Computed values

V_O near the interface of orthorhombic Hf0.5Zr0.5O2 with its (100) face on amorphous Al2O3, 2.9 Å from interface 2 in a-Al2O3, coordinated by 3 Al by HSE06 (remark: one site in one model; the glass itself may hold the carrier; a lower structure may be missing; this method missed its lab check) => (+2/0) charge transition level above the VBM of orthorhombic Hf0.5Zr0.5O2 4.76 eV, thermodynamic (+2/0) charge-state transition level below the CB minimum of orthorhombic-phase Hf0.5Zr0.5O2 0.81 eV, Fermi level above the amorphous Al2O3 VBM at which charge states +2 and 0 have equal formation energy 4.39 eV, E_c − E(+2/0), amorphous Al2O3 1.05 eV
O interstitial (O_i) near the interface, o-Hf0.5Zr0.5O2(100) on a-SiO2, 0.1 Å into the orthorhombic Hf0.5Zr0.5O2 from interface 1, bonded to 2 Hf + 1 Zr at charge +1, bonded to 1 Hf + 1 Si + 1 Zr at charge -2 by r2SCAN (remark: one site in one model; a metastable level in HSE06; the defect moves or rebonds away from this site; the same calculation in HSE06 missed its lab check) => (0/-1) charge transition level above the VBM of orthorhombic Hf0.5Zr0.5O2 1.72 eV, (-1/-2) charge transition level above the VBM of orthorhombic Hf0.5Zr0.5O2 0.81 eV